| crystal | space group | case | method | remark | result |
|---|---|---|---|---|---|
| orthorhombic Sr2Si | Pnma | carriers: both | a model fitted to full electron-phonon transport (PBEsol, on bands fitted to HSE06's) | - | maximum n-type power factor (direction-averaged, from a model fitted to full matrix elements) 7.1 μW/(cm K²) |
| Ag2BeSnS4 | I-42m | - | a model fitted to full electron-phonon transport (PBEsol, on bands fitted to HSE06's, with spin-orbit coupling) | - | maximum n-type power factor (direction-averaged, from a model fitted to full matrix elements) 6.9 μW/(cm K²) |
| tetragonal barium peroxide | - | - | a model fitted to full electron-phonon transport (PBEsol, on bands fitted to HSE06's) | - | maximum n-type power factor (direction-averaged, from a model fitted to full matrix elements) 1.6 μW/(cm K²) |
| Mg2ZnO3 | Immm | carriers: electrons | a model fitted to full electron-phonon transport (PBEsol, on bands fitted to HSE06's) | - | maximum n-type power factor (direction-averaged, from a model fitted to full matrix elements) 4.7 μW/(cm K²) |
| SrZn2As2 | P-3m1 | - | a model fitted to full electron-phonon transport (PBEsol, on bands fitted to HSE06's) | - | maximum n-type power factor (direction-averaged, from a model fitted to full matrix elements) 19 μW/(cm K²) |
| defect chalcopyrite CdAl2Te4 | I-4 | - | a model fitted to full electron-phonon transport (PBEsol, on bands fitted to HSE06's, with spin-orbit coupling) | - | maximum n-type power factor (direction-averaged, from a model fitted to full matrix elements) 7.9 μW/(cm K²) |
| zinc cyanamide | I-42d | - | a model fitted to full electron-phonon transport (PBEsol, on bands fitted to HSE06's) | not converged | maximum n-type power factor (direction-averaged, from a model fitted to full matrix elements) 2.6 μW/(cm K²) |
| AlGeO3 | P-31m | - | a model fitted to full electron-phonon transport (PBEsol, on bands fitted to HSE06's) | - | maximum n-type power factor (direction-averaged, from a model fitted to full matrix elements) 5.0 μW/(cm K²) |
| WSe2 | R3m | - | a model fitted to full electron-phonon transport (PBEsol, on bands fitted to HSE06's, with spin-orbit coupling) | - | maximum n-type power factor (direction-averaged, from a model fitted to full matrix elements) 110 μW/(cm K²) |
| chalcopyrite-type CuPN2 | - | - | a model fitted to full electron-phonon transport (PBEsol, on bands fitted to HSE06's, with spin-orbit coupling) | - | maximum n-type power factor (direction-averaged, from a model fitted to full matrix elements) 18 μW/(cm K²) |
| spinel magnesium scandium selenide | Fd-3m | - | a model fitted to full electron-phonon transport (PBEsol, on bands fitted to HSE06's) | - | maximum n-type power factor (direction-averaged, from a model fitted to full matrix elements) 2.8 μW/(cm K²) |
| Cu3TaTe4 | P-43m | - | a model fitted to full electron-phonon transport (PBEsol, on bands fitted to HSE06's, with spin-orbit coupling) | - | maximum n-type power factor (direction-averaged, from a model fitted to full matrix elements) 32 μW/(cm K²) |
| BaHo2PdO5 | P4/mbm | - | a model fitted to full electron-phonon transport (PBEsol, on bands fitted to HSE06's) | - | maximum n-type power factor (direction-averaged, from a model fitted to full matrix elements) 2.4 μW/(cm K²) |
| 1T-ZrS2 | P-3m1 | - | a model fitted to full electron-phonon transport (PBEsol, on bands fitted to HSE06's) | - | maximum n-type power factor (direction-averaged, from a model fitted to full matrix elements) 9.5 μW/(cm K²) |
| chalcopyrite silver aluminium sulfide | I-42d | - | a model fitted to full electron-phonon transport (PBEsol, on bands fitted to HSE06's) | - | maximum n-type power factor (direction-averaged, from a model fitted to full matrix elements) 5.0 μW/(cm K²) |
| silver tungsten sulfide | I-42m | - | a model fitted to full electron-phonon transport (PBEsol, on bands fitted to HSE06's, with spin-orbit coupling) | - | maximum n-type power factor (direction-averaged, from a model fitted to full matrix elements) 8.7 μW/(cm K²) |
| LiBaP | P6_3/mmc | - | a model fitted to full electron-phonon transport (PBEsol, on bands fitted to HSE06's) | - | maximum n-type power factor (direction-averaged, from a model fitted to full matrix elements) 14 μW/(cm K²) |
| zinc telluride | F-43m | carriers: both | a model fitted to full electron-phonon transport (PBEsol, on bands fitted to HSE06's, with spin-orbit coupling) | - | maximum n-type power factor (direction-averaged, from a model fitted to full matrix elements) 8.2 μW/(cm K²); peak directionally averaged thermoelectric power factor for holes, predicted by a model fit to full matrix elements 13 μW/(cm K²) |
| GaSiO3 | P-31m | - | a model fitted to full electron-phonon transport (PBEsol, on bands fitted to HSE06's) | - | maximum n-type power factor (direction-averaged, from a model fitted to full matrix elements) 4.2 μW/(cm K²) |
| Ag2InAlO4 | P-3m1 | - | a model fitted to full electron-phonon transport (PBEsol, on bands fitted to HSE06's) | - | maximum n-type power factor (direction-averaged, from a model fitted to full matrix elements) 7.4 μW/(cm K²) |
| chalcopyrite zinc germanium phosphide | I-42d | - | a model fitted to full electron-phonon transport (PBEsol, on bands fitted to HSE06's, with spin-orbit coupling) | - | maximum n-type power factor (direction-averaged, from a model fitted to full matrix elements) 33 μW/(cm K²) |
| LiBeP | P4/nmm | - | a model fitted to full electron-phonon transport (PBEsol, on bands fitted to HSE06's) | - | maximum n-type power factor (direction-averaged, from a model fitted to full matrix elements) 7.3 μW/(cm K²) |
| Al5As3Se3 | Cm | carriers: both | a model fitted to full electron-phonon transport (PBEsol, on bands fitted to HSE06's) | not converged | maximum n-type power factor (direction-averaged, from a model fitted to full matrix elements) 9.0 μW/(cm K²) |
| Cs2HgGeTe4 | I-42m | - | a model fitted to full electron-phonon transport (PBEsol, on bands fitted to HSE06's, with spin-orbit coupling) | - | maximum n-type power factor (direction-averaged, from a model fitted to full matrix elements) 4.8 μW/(cm K²) |